Calculations on Ru₅Cu₂Al₇ [P4/mmm, no. 123] ((001) in-plane biaxial strain of +1.6%) with PET-OMat-S (machine-learned potential) yield a strain energy of 6.234 meV/atom and a mean in-plane normal stress in the tension-positive convention of 4.609 GPa. With PBEsol, we obtain for B1 YN (-1.5% strain applied along the [110] axis) a strain energy of 3.183 meV/atom and a uniaxial stress σ (positive in tension) of -4.766 GPa. Calculations on TiMoCo₆ [P-6m2, no. 187] ((0001) in-plane biaxial strain of +2.4%) with MACE-MPA-0 (machine-learned potential) yield a strain energy of 16.20 meV/atom and a mean in-plane normal stress in the tension-positive convention of 8.956 GPa. With PBE, we obtain for PbSi₃C₄ [P3m1, no. 156] (-0.75% strain applied along the [11-20] axis) a strain energy of 0.731 meV/atom and a uniaxial stress σ (positive in tension) of -2.567 GPa. With SevenNet-0 (machine-learned potential), we obtain for CaCdCo4O8 [F-43m] (+1% biaxial strain in the (001) plane) a strain energy of 0.234 meV/atom and a mean in-plane normal stress in the tension-positive convention of 0.272 GPa. With SevenNet-l3i5 (machine-learned potential), we obtain for ordered K₀.₅Na₀.₅Co₂Se₂ [C2/m, no. 12] (under biaxial strain of +1.5% in the (001) plane, other dimensions fixed) a strain energy of 2.441 meV/atom and a mean in-plane normal stress in the tension-positive convention of 1.307 GPa. Calculations on AlBN₂ [P-4m2, no. 115] (under biaxial strain of -3.6% in the (001) plane, other dimensions fixed) with r2SCAN yield a strain energy of 45.29 meV/atom and a mean in-plane normal stress in the tension-positive convention of -26.35 GPa. Calculations on Ga₅AlN₆ [P3m1, no. 156] ((10-10) in-plane biaxial strain of -3.6%) with PBE yield a strain energy of 36.10 meV/atom and a mean in-plane normal stress in the tension-positive convention of -14.33 GPa.